Computed values

Formula & Symmetry & Case & Functional & Result \\
\hline
Co₂KZn₉ & P6/mmm & - & DFT (PBEsol) & density of states within about 0.4 eV of the Fermi level 0.539 states/eV per atom \\
LiSi2N3 & Cmc21 & +1.12% shear strain between [100] and [001] & PBE+D3(BJ) & theoretical smallest direct gap 5.615 eV \\